Calculated properties

According to HSE06, P21/c Hf<sub>0.5</sub>Zr<sub>0.5</sub>O<sub>2</sub> with 9.38% of the cations replaced by Al and 9.38% by P (stress-free, one quasi-random Hf13Zr13Al3P3O64 cell) has an average clamped static dielectric constant of 18.3, a smallest principal component of the clamped static dielectric tensor of 15.4, a middle principal static relative permittivity at fixed strain of 17.7 and a highest principal component of the static clamped-strain permittivity of 21.9.

At the PBEsol level, Si-doped m-ZrO<sub>2</sub> (P21/c), 6.25 cat% Si (clamped to the polar phase's (001) plane at +2% biaxial strain, in its own lowest orientation, one quasi-random Zr30Si2O64 cell) (remark: not checked against measurements) shows an average clamped static dielectric constant of 19.8, a clamped static ε<sub>⊥</sub> with the long axis and the twofold axis in-plane of 21.9, a one third of the trace of the optical dielectric tensor of 5.18, a smallest principal component of the clamped static dielectric tensor of 17.2, a middle principal static relative permittivity at fixed strain of 20.2 and a highest principal component of the static clamped-strain permittivity of 22.0.

According to PBEsol, In-doped monoclinic ZrO<sub>2</sub> (P21/c) with In on 6.25% of cation sites and charge-compensating vacancies on 1.56% of O sites (clamped to the polar phase's (001) plane at -2% biaxial strain, in its own lowest orientation, one quasi-random Zr30In2O63 cell) (remark: not checked against measurements) has an average clamped static dielectric constant of 19.3, a clamped out-of-plane static dielectric constant with the long axis normal to the film and the 2-fold axis in-plane of 16.5, a one third of the trace of the optical dielectric tensor of 5.28, a smallest principal component of the clamped static dielectric tensor of 16.2, a middle principal static relative permittivity at fixed strain of 20.4 and a highest principal component of the static clamped-strain permittivity of 21.4.

At the PBEsol level, MgO with the sodium chloride structure ((001) film clamped to the lattice of VN, space group I4/mmm, pseudocubic axes a ≤ b, single domain at 0 K and fixed strain) (remark: not checked against measurements; r2SCAN+rVV10 misses the rise in permittivity seen in real (Be,Mg)O films) shows a mean static relative permittivity of 10.1, a static out-of-plane permittivity of 15.5, a static dielectric tensor component ε<sub>aa</sub> of 7.40, a static κ along the b axis of 7.40 and a c-axis static κ of 15.5.

According to PBEsol, a rutile-based superlattice of TiO<sub>2</sub> and ZrO<sub>2</sub> layered parallel to the (100) plane (3 and 3 cation planes in turn, stress-free, space group P2, the ideal rutile cell's axes, single domain at 0 K and fixed strain) (remark: the same calculation in r2SCAN+rVV10 missed its lab check; the cell is polar, so this may be a frozen ferroelectric's response; undoped rutile TiO2 comes out much too soft) has a mean static relative permittivity of 42.6, a static k value (out of plane) of 44.7, a static dielectric tensor component ε<sub>aa</sub> of 44.7, a static κ along the b axis of 49.5 and a c-axis static κ of 33.6.

According to r2SCAN+rVV10, La/Ta co-doped tetragonal Hf<sub>0.5</sub>Zr<sub>0.5</sub>O<sub>2</sub> (P42/nmc) with 6.25% La and 6.25% Ta on the cation sites (clamped to the polar phase's (001) plane at 0% biaxial strain, in its own lowest orientation, one quasi-random Hf14Zr14La2Ta2O64 cell) (remark: this method missed its lab check; the tetragonal cell is distorted, and is tetragonal only on average) has an average clamped static dielectric constant of 55.9, a clamped out-of-plane static dielectric constant with the c axis lying in the film plane of 68.7, a smallest principal component of the clamped static dielectric tensor of 20.5, a middle principal static relative permittivity at fixed strain of 61.3 and a highest principal component of the static clamped-strain permittivity of 85.9.

According to PBEsol, yttrium-doped tetragonal Hf<sub>0.5</sub>Zr<sub>0.5</sub>O<sub>2</sub> (space group P42/nmc) with Y on 12.5% of its cation sites and compensating vacancies on 3.12% of its O sites (clamped to the polar phase's (111) plane at +2% biaxial strain, in its own lowest orientation, one quasi-random Hf14Zr14Y4O62 cell) (remark: the same calculation in r2SCAN+rVV10 missed its lab check; the tetragonal cell is distorted, and is tetragonal only on average) has an average clamped static dielectric constant of 30.6, a static κ normal to the film at fixed strain, fourfold axis about 55° off the film normal of 25.0, a smallest principal component of the clamped static dielectric tensor of 23.3, a middle principal static relative permittivity at fixed strain of 29.4 and a highest principal component of the static clamped-strain permittivity of 39.3.

According to HSE06, Pca21-phase HfO<sub>2</sub> doped with 3.12% Al and 3.12% Gd (cation-site basis) and containing 1.56% compensating O vacancies (O-site basis) (stress-free, one quasi-random Hf30AlGdO63 cell) has an average clamped static dielectric constant of 21.2, a static dielectric tensor component ε<sub>11</sub> at fixed strain, with 1 along the long axis a of 18.1, a static dielectric constant along b at fixed strain of 22.8 and a static k value along the polar c axis at fixed strain of 22.7.

According to r2SCAN+rVV10 with PBEsol's Born charges and ε∞, TiO<sub>2</sub> anatase ((101) film at -3% biaxial strain, space group C2/m, the ideal anatase cell's axes, single domain at 0 K and fixed strain) (remark: this method missed its lab check) has a mean static relative permittivity of 41.1, a static out-of-plane permittivity of 63.5, a static dielectric tensor component ε<sub>aa</sub> of 61.6, a static κ along the b axis of 36.7 and a c-axis static κ of 24.8.

According to r2SCAN+rVV10 with PBEsol's Born charges and ε∞, anatase-structured TiO<sub>2</sub>–SiO<sub>2</sub> ordered as a (100) superlattice (1 and 1 cation planes in turn, stress-free, space group P21/m, the ideal anatase cell's axes, single domain at 0 K and fixed strain) (remark: this method missed its lab check) has a mean static relative permittivity of 14.2, a static k value (out of plane) of 15.3, a static dielectric tensor component ε<sub>aa</sub> of 15.4, a static κ along the b axis of 16.6 and a c-axis static κ of 10.7.

According to r2SCAN, Sc-doped monoclinic Hf<sub>0.75</sub>Zr<sub>0.25</sub>O<sub>2</sub> (P21/c) with Sc on 6.25% of cation sites and charge-compensating vacancies on 1.56% of O sites (stress-free, one quasi-random Hf23Zr7Sc2O63 cell) has an average clamped static dielectric constant of 17.9, a smallest principal component of the clamped static dielectric tensor of 15.1, a middle principal static relative permittivity at fixed strain of 18.6 and a highest principal component of the static clamped-strain permittivity of 20.1.

At the r2SCAN+rVV10 level, vacancy-compensated Y-doped Pca2₁ Hf<sub>0.25</sub>Zr<sub>0.75</sub>O<sub>2</sub>, Y on 12.5% of cation sites and vacancies on 3.12% of O sites (stress-free, one quasi-random Zr21Hf7Y4O62 cell) (remark: a more distorted form of the stress-free polar phase is lower) shows an average clamped static dielectric constant of 25.2, a static dielectric tensor component ε<sub>11</sub> at fixed strain, with 1 along the long axis a of 21.6, a static dielectric constant along b at fixed strain of 24.3 and a static k value along the polar c axis at fixed strain of 29.9.

At the r2SCAN+rVV10 level, polar orthorhombic (Pca21) Hf0.5Zr0.5O2 with Ga on 6.25% of the cation sites and compensating vacancies on 1.56% of the O sites ((111) film at +1% biaxial strain, one quasi-random Hf15Zr15Ga2O63 cell) (remark: not checked against measurements) shows an average clamped static dielectric constant of 24.7, a static dielectric constant perpendicular to the film plane at constant strain of 25.1, a one third of the trace of the optical dielectric tensor of 4.83, a static dielectric tensor component ε<sub>11</sub> at fixed strain, with 1 along the long axis a of 20.5, a static dielectric constant along b at fixed strain of 26.0 and a static k value along the polar c axis at fixed strain of 27.7.

According to LDA, polar orthorhombic Hf<sub>0.5</sub>Zr<sub>0.5</sub>O<sub>2</sub> (space group 29) with a cation-site C fraction of 6.25% (stress-free, one quasi-random Hf15Zr15C2O64 cell) has an average clamped static dielectric constant of 21.4, a static dielectric tensor component ε<sub>11</sub> at fixed strain, with 1 along the long axis a of 19.3, a static dielectric constant along b at fixed strain of 22.0 and a static k value along the polar c axis at fixed strain of 22.8.

At the r2SCAN+rVV10 with PBEsol's Born charges and ε∞ level, rutile-type TiO<sub>2</sub> with 1 Zr substituted for Ti per 8 formula units ((001) film at 0% biaxial strain, space group C2/m, the ideal rutile cell's axes a ≤ b, single domain at 0 K and fixed strain) (remark: this method missed its lab check; undoped rutile TiO2 comes out much too soft) shows a mean static relative permittivity of 189, a static out-of-plane permittivity of 244, a static dielectric tensor component ε<sub>aa</sub> of 162, a static κ along the b axis of 162 and a c-axis static κ of 244.

According to r2SCAN+rVV10, Zn-doped monoclinic Hf<sub>0.5</sub>Zr<sub>0.5</sub>O<sub>2</sub> (P21/c) with Zn on 3.12% of cation sites and charge-compensating vacancies on 1.56% of O sites (clamped to the polar phase's (111) plane at -2% biaxial strain, in its own lowest orientation, one quasi-random Zr16Hf15ZnO63 cell) (remark: not checked against measurements; the monoclinic phase is strongly distorted) has an average clamped static dielectric constant of 22.7, a static permittivity normal to the film at fixed strain, with its long axis at about 55° to the film's normal, its twofold axis at about 55° to the film's normal and the normal within its acute angle of 21.1, a one third of the trace of the optical dielectric tensor of 4.70, a smallest principal component of the clamped static dielectric tensor of 16.5, a middle principal static relative permittivity at fixed strain of 21.4 and a highest principal component of the static clamped-strain permittivity of 30.2.

According to r2SCAN, vacancy-compensated Ca-doped Pca2₁ ZrO<sub>2</sub>, Ca on 3.12% of cation sites and vacancies on 1.56% of O sites ((111) film at -1% biaxial strain, one quasi-random Zr31CaO63 cell) (remark: not checked against measurements) has an average clamped static dielectric constant of 25.2, a static dielectric constant perpendicular to the film plane at constant strain of 26.5, a one third of the trace of the optical dielectric tensor of 4.97, a static dielectric tensor component ε<sub>11</sub> at fixed strain, with 1 along the long axis a of 21.3, a static dielectric constant along b at fixed strain of 26.3 and a static k value along the polar c axis at fixed strain of 28.1.

According to r2SCAN+rVV10 with PBEsol's Born charges and ε∞, Zr-substituted perovskite SrTiO<sub>3</sub> (1 Zr on Ti sites per 4 formula units) ((111) film at 0% biaxial strain, space group P1, pseudocubic axes a ≤ b ≤ c, single domain at 0 K and fixed strain) (remark: this method missed its lab check; for one orientation of the dopants; the cell is polar, so this may be a frozen ferroelectric's response; omits the quantum motion that keeps real SrTiO3 non-polar) has a mean static relative permittivity of 101, a static out-of-plane permittivity of 88.6, a static dielectric tensor component ε<sub>aa</sub> of 121, a static κ along the b axis of 134 and a c-axis static κ of 48.9.

At the LDA level, antimony-doped tetragonal Hf<sub>0.5</sub>Zr<sub>0.5</sub>O<sub>2</sub> (space group P42/nmc) with Sb on 18.8% of its cation sites and compensating vacancies on 4.69% of its O sites (stress-free, one quasi-random Hf13Zr13Sb6O61 cell) (remark: the same calculation in r2SCAN+rVV10 missed its lab check; the tetragonal cell is distorted, and is tetragonal only on average; the cell is held, and may deform if free) shows an average clamped static dielectric constant of 45.0, a smallest principal component of the clamped static dielectric tensor of 33.0, a middle principal static relative permittivity at fixed strain of 40.9 and a highest principal component of the static clamped-strain permittivity of 61.1.

At the HSE06 level, tetragonal (P42/nmc) ZrO2 with La on 6.25% of the cation sites and compensating vacancies on 1.56% of the O sites, with the dopants filling adjacent cation planes in turn, normal to the polar phase's c axis (stress-free, Zr30La2O63 cell) (remark: the same calculation in r2SCAN+rVV10 missed its lab check) shows an average clamped static dielectric constant of 45.3, a smallest principal component of the clamped static dielectric tensor of 21.7, a middle principal static relative permittivity at fixed strain of 53.2 and a highest principal component of the static clamped-strain permittivity of 61.1.

At the LDA level, rutile TiO2 with 1 Sc for Ti and 1 interstitial H in 8 formula units (lowest arrangement found, stress-free, space group P1, the ideal rutile cell's axes a ≤ b, single domain at 0 K and fixed strain) (remark: the same calculation in r2SCAN+rVV10 missed its lab check; undoped rutile TiO2 comes out much too soft) shows a mean static relative permittivity of 87.0, a static dielectric tensor component ε<sub>aa</sub> of 79.7, a static κ along the b axis of 90.3 and a c-axis static κ of 90.9.

According to r2SCAN+rVV10, polar orthorhombic (Pca21) Hf0.5Zr0.5O2 with Sc on 6.25% of the cation sites, compensating vacancies on 1.56% of the O sites and uncompensated vacancies on 1.56% of the O sites (stress-free, one quasi-random Hf15Zr15Sc2O62 cell) (remark: not checked against measurements) has an average clamped static dielectric constant of 22.9, a one third of the trace of the optical dielectric tensor of 5.06, a static dielectric tensor component ε<sub>11</sub> at fixed strain, with 1 along the long axis a of 20.0, a static dielectric constant along b at fixed strain of 23.9 and a static k value along the polar c axis at fixed strain of 24.7.

At the LDA level, anatase-type TiO<sub>2</sub> with Sn occupying 1 of the Ti sites in 8 formula units ((001) film at +2% biaxial strain, space group P-42m, the ideal anatase cell's axes a ≤ b, single domain at 0 K and fixed strain) (remark: the same calculation in r2SCAN+rVV10 missed its lab check; functionals disagree on whether it's polar) shows a mean static relative permittivity of 81.9, a static out-of-plane permittivity of 23.4, a static dielectric tensor component ε<sub>aa</sub> of 111, a static κ along the b axis of 111 and a c-axis static κ of 23.4.

At the PBEsol level, a NaCl-type SrO–BaO superlattice with (111) orientation (1 and 1 cation planes in turn, stress-free, space group R-3m, pseudocubic axes a ≤ b ≤ c, single domain at 0 K and fixed strain) (remark: not checked against measurements) shows a mean static relative permittivity of 36.1, a static k value (out of plane) of 34.7, a static dielectric tensor component ε<sub>aa</sub> of 36.1, a static κ along the b axis of 36.1 and a c-axis static κ of 36.1.